crystal, space group, case, theory, calculated energy gap [eV], measured
NbC, "P-6m2, no. 187", -, r2SCAN, 0.00, "NbC (NaCl type, Fm-3m): band gap 0 eV (a metal, no gap)"
TaWO4, "Cm, no. 8", "atomically thin sheet, 2 layers", HISS, 0.00, -
Zr2CoNi(010) surface, "P21/m, no. 11", 8.0 Å film, vdW-DF3-opt1, 0.00, -
Rb3BAs2(110) surface, "C2/c, no. 15", 13.0 Å film, HSE06, 1.65, -
Li4MgZnCd2As4, "I-42m, no. 121", -, HSEsol, 1.34, -
Co3NiCu2, P-6m2, "(11-20) surface, 7.4 Å film", HSE06, 0.00, -
anti-PbCl2-type Cs2S(001) surface, -, 15.4 Å film, HSE06, 2.31, -
Ca2AlF8, -, "(100)-oriented film, about 13 Å thick (on the ordered crystal's own axes), with Sr for the outermost Ca", HSE06, 0.00, -